r2SCAN with HSE06 band edges predicts that Ag on Al's site in Ga3AlP4 (P-43m) (an ordered alloy, in the growth that favours it most, with chemical potentials relative to the elements of 0 eV for Ag and -1.42 eV for Al) (remark: not converged with the cell's size; not checked against measurements) has a formation energy with Fermi level at valence band top (charge +1) of 2.19 eV. r2SCAN+rVV10 with HSE06 band edges predicts that a Bi substitutional on Se in 2H-molybdenum(IV) selenide (under the most favourable growth conditions for the dopant, Δμ_Bi = 0 eV and Δμ_Se = -1.13 eV relative to the elemental phases) (remark: the defect may not keep this charge in a larger cell; not checked against measurements) has a formation energy with Fermi level at valence band top (charge +1) of 1.42 eV. r2SCAN with HSE06 band edges predicts that interstitial Al in sinoite (disilicon dinitride oxide) (optimal growth conditions for doping, Al at -1.27 eV on a chemical-potential scale where the pure element is 0) (remark: a lower state may be missing; an unsure finite-size correction; not checked against measurements) has a formation energy with Fermi level at valence band top (charge -4) of 28.47 eV. HSE06 gives a Pt substitutional on Zn in orthorhombic ordered Mg0.5Zn0.5O (Pmc2_1, #26) (ordered alloy, chemical potentials referenced to the elemental phases) (remark: a hybrid suits this metal reservoir poorly; not checked against measurements) a formation energy with Fermi level at valence band top (charge -2) of 12.00 eV. r2SCAN with HSE06 band edges gives Sn on P's site in InAl3P4 (P-43m) (an ordered alloy, in the growth that favours it most, with chemical potentials relative to the elements of 0 eV for Sn and -0.76 eV for P) (remark: the defect may not keep this charge in a larger cell; an unsure finite-size correction; not checked against measurements) a formation energy with Fermi level at valence band top (charge +4) of 2.30 eV. r2SCAN with HSE06 band edges predicts that interstitial Fe in luzonite Ga0.75Al0.25As (P-43m, #215) (alloy with ordered site occupancies, growth conditions best suited to forming the defect, μ_Fe − μ_Fe(elemental) = 0 eV) (remark: a lower state may be missing; not checked against measurements) has a formation energy with Fermi level at valence band top (charge +2) of 1.39 eV, a formation energy with Fermi level at valence band top (charge +1) of 1.52 eV, a formation energy with Fermi level at valence band top (charge 0) of 2.61 eV and a formation energy with Fermi level in mid gap of 2.36 eV. HSE06 gives a Re substitutional on Al in α-aluminum(III) oxide (R-3c, #167) (chemical potentials referenced to the elemental phases) (remark: a hybrid suits this metal reservoir poorly; not checked against measurements) a formation energy with Fermi level at valence band top (charge +3) of -0.18 eV. HSE06 gives a Pd substitutional on Al in monoclinic ordered Ga0.125Al0.875N (Cm, #8) (chemically ordered alloy, 2a site, 4 N neighbors, mean bond length 1.90 Å, elemental reservoirs) (remark: a hybrid suits this metal reservoir poorly; not checked against measurements) a formation energy with Fermi level at valence band top (charge -2) of 13.11 eV and a formation energy with Fermi level at valence band top (charge -3) of 17.45 eV. r2SCAN+rVV10 with HSE06 band edges predicts that interstitial Pd in cadmium(II) telluride (optimal growth conditions for doping, Pd at -0.35 eV on a chemical-potential scale where the pure element is 0) (remark: a lower state may be missing; not checked against measurements) has a formation energy with Fermi level at valence band top (charge +1) of 0.77 eV, a formation energy with Fermi level at valence band top (charge 0) of 1.10 eV and a formation energy with Fermi level in mid gap of 1.10 eV. r2SCAN with HSE06 band edges gives a W substitutional on Ge in zinc-blende Ge0.5Si0.5 (F-43m, #216) (under the most favourable growth conditions for the dopant, Δμ_W = -0.93 eV and Δμ_Ge = 0 eV relative to the elemental phases) (remark: the defect may not keep this charge in a larger cell; not checked against measurements) a formation energy with Fermi level at valence band top (charge -3) of 8.00 eV. r2SCAN with HSE06 band edges gives interstitial Ag in indium mononitride (with Δμ_Ag = -0.19 eV relative to the elemental phase) (remark: an unsure finite-size correction; a lower state may be missing; not checked against measurements) a formation energy with Fermi level at valence band top (charge +1) of 2.58 eV and a formation energy with Fermi level in mid gap of 2.92 eV. r2SCAN+rVV10 with HSE06 band edges predicts that interstitial Li in tetragonal ordered Mg0.5Zn0.5Se (P-4m2, #115) (alloy with ordered site occupancies, growth conditions best suited to forming the defect, μ_Li − μ_Li(elemental) = -1.3 eV) (remark: a lower state may be missing; not checked against measurements) has a formation energy with Fermi level at valence band top (charge +1) of -1.42 eV and a formation energy with Fermi level in mid gap of 0.05 eV.